Computed values

Within PBEsol ΔSCF on r2SCAN+rVV10 geometries, a C atom (in C12H31MoN4; bonded to 3 H and C; C-C 1.54 Å; one of 3 alike) of the adsorbed product of the step O-H* + Mo(NtBu)2(NMe2)2 → O-Mo(NtBu)(NHtBu)(NMe2)2* on α-cristobalite SiO2(101) with 4.9 single silanols per nm² (coverage 0.61 per nm²) (remark: not checked against measurements; the product may have lower forms) is found to have a core-level C 1s binding-energy shift (relative to C bonded to 3 H and C in gaseous Mo(NtBu)2(NMe2)2) of 0.83 eV.
Within r2SCAN-D4//ωB97X-D3(BJ), the unimolecular gas-phase decomposition of ScCl₃(C₂H₄) to ScCl₃ + C₂H₄ (remark: not checked against measurements) is found to have a bond dissociation energy at 0 K of 0.84 eV.
Within HSE06 hybrid DFT, Sr₂N (R-3m) (r2SCAN-optimized geometry) (remark: without dispersion, so weakly bound layers or chains may lie too far apart) is found to have a product ρλ of resistivity and mean free path (constant mean free path, along a) of 26.0 ×10⁻¹⁶ Ω m², a product ρλ of resistivity and mean free path (constant mean free path, along c) of 364 ×10⁻¹⁶ Ω m² and a product ρλ of resistivity and mean free path (constant mean free path, from the conductivity's mean over directions) of 37.7 ×10⁻¹⁶ Ω m².
the reaction Rh(cod)(Cp)* → Rh(cod)* + (Cp)* on Rh(111) precovered with 5.1 O per nm² (1.57 nm² cell, cod: 1,5-cyclooctadiene) was studied in harmonic transition-state theory on RPBE//rev-vdW-DF2 (remark: any barrier to entering the layer is left out; the saddle is mainly another motion than the bond's breaking; may be too fast, as any rise to the separated fragments isn't counted), where its log10 of the reaction probability per collision from the gas (300 °C, if the layer doesn't block it) equals -13.9.
An unsupported (110) film with a thickness of 0.47 nm, made of Nb (Im-3m) (2-layer slab) was studied in r2SCAN meta-GGA, where its density of states at the Fermi level equals 1.41 states/(eV atom).
Within rev-vdW-DF2 on r2SCAN+rVV10 geometries, one Sc atom on free-standing monolayer 1H-WS2 with two S vacancies, one in each face and as close as they can be (remark: the same calculation in r2SCAN+rVV10 missed its lab check) is found to have a binding energy (at its deepest site, against the free atom, positive if bound) of 4.28 eV, an energy relative to the free atom (at the transition state for passing through) of 0.82 eV, an energy relative to an adatom on the pristine sheet (at its deepest site) of -2.46 eV and an energy relative to an adatom on the pristine sheet (at the transition state for passing through) of 2.63 eV.
Within optB88-vdW//rev-vdW-DF2, the elementary step CH₃N(CH₂)CH₃* + O* → CH₃N(CH₂)CH₂* + OH* on Mo(110) (remark: not checked against measurements) is found to have a reaction energy (each species adsorbed separately) of 0.71 eV.
Within r2SCAN meta-GGA, one F atom replacing one O atom in amorphous In-Zn oxide (In:Zn atomic ratio 1:3) (O site, host d(O–Zn) = 1.95, 2.00, 2.03 Å and d(O–In) = 2.05 Å, EF = E_CBM, μ = ½E(F₂) and ½E(O₂)) (remark: a learned potential made the glass; not checked against measurements; one site in one model; in a larger cell the conduction band may take its electrons; includes a lasting rearrangement of the glass) is found to have a formation energy (charge -1) of 2.19 eV.
HCl on clean Ta(110) (adsorbed without dissociation, 0.81/nm²) was studied in r2SCAN+rVV10 (remark: at best metastable, as a reacted form is lower in r2SCAN+rVV10), where its deformation energy of the surface equals 0.09 eV, its deformation energy of the adsorbate equals 0.00 eV, its interaction energy of the deformed adsorbate and surface equals -0.44 eV, its nonlocal dispersion term of the adsorption energy equals -0.16 eV, its zero-point energy change on adsorption equals 0.03 eV and its highest harmonic wavenumber of the adsorbate equals 2766 cm-1.
P replacing O in m-HfO₂ (charge 0, spin 1/2, on the O site with 3 Hf at a mean 2.08 Å, about C1 symmetry, nucleus: P with 4 Hf at 2.42 to 2.78 Å and 3 O at 2.59 to 2.76 Å, part of the defect and with the most spin) was studied in r2SCAN on HSE06 geometries (remark: this charge is never the stable one; the isotropic part lacks core polarization), where its isotropic ³¹P hyperfine coupling a equals 205 MHz and its axial ³¹P hyperfine coupling b (A∥ = a + 2b) equals 237 MHz.
Within HSE06 (partly with r2SCAN force constants) + T-matrix and Boltzmann transport, C replacing Al in AlAs (zero net charge, N↑ − N↓ = 1) (remark: the same calculation in r2SCAN missed its lab check; leaves out scattering by the defect's spin or reorientation; the change in the bonds probably reaches beyond the atoms calculated; from a small supercell, whose images affect the defect strongly) is found to have a lattice thermal conductivity at 300 K (1e17 defects/cm³) of 100 W/(m K), a lattice thermal conductivity at 300 K (1e18 defects/cm³) of 98.9 W/(m K), a lattice thermal conductivity at 300 K (1e19 defects/cm³) of 89.8 W/(m K), a lattice thermal conductivity at 300 K (1e20 defects/cm³) of 54.5 W/(m K) and a lattice thermal conductivity at 300 K (1e21 defects/cm³) of 20.5 W/(m K).
a freestanding (11-20)-oriented film of wurtzite GaN (P63mc, 5 cation layers thick) (clean surface) was studied in r2SCAN+rVV10 (remark: not checked against measurements), where its spacing between cation layers 1 and 2 (counted from the surface, mean of both faces) equals 1.345 Å and its spacing between cation layers 2 and 3 (counted from the surface, mean of both faces) equals 1.638 Å.
the reaction H2* + F* → HF* + H* on Ru(0001) was studied in harmonic transition-state theory on RPBE//rev-vdW-DF2, where its log10 of the forward rate constant in s⁻¹ (200 °C, per site at unit coverages) equals 8.8, its log10 of the forward rate constant in s⁻¹ (300 °C, per site at unit coverages) equals 9.4, its log10 of the forward rate constant in s⁻¹ (400 °C, per site at unit coverages) equals 9.8 and its log10 of the backward rate constant in s⁻¹ (300 °C, per site at unit coverages) equals 8.5.
The reaction H2O(g) → OH* + H* (dissociative adsorption; OH goes to the Si atom and H to the C atom) at two bonded surface atoms (bare Si and bare C) on otherwise H-covered 4H-SiC(11-20) (A = 1.07 nm² per surface cell) was studied in r2SCAN+rVV10, where its zero-point correction to the activation barrier (from the adsorbed state) equals -0.10 eV, its zero-point correction to the transition-state energy (relative to the separated reactants) equals 0.03 eV, its zero-point correction to the adsorption energy before reaction equals 0.13 eV and its zero-point correction to the reaction energy (from the separated reactants to the product) equals 0.11 eV.
An O atom (bonded to 2 Ga and 1 Zn at 1.85 to 1.94 Å) (the higher in coupling of 2 such) in amorphous In-Ga-Zn oxide (In:Ga:Zn = 1:3:2) (defect-free, quenched sample 1) was studied in LAK on r2SCAN geometries (remark: such values missed their lab check; a learned potential made the glass), where its quadrupole coupling C_Q of ¹⁷O equals 5.41 MHz.
dissociation of adsorbed CHCCHCCF₂ into CCCHCCF₂* and H* on Al-terminated θ-CuAl₂(001) was studied in rev-vdW-DF2 (remark: not checked against measurements), where its reaction energy (each species adsorbed separately) equals 0.49 eV.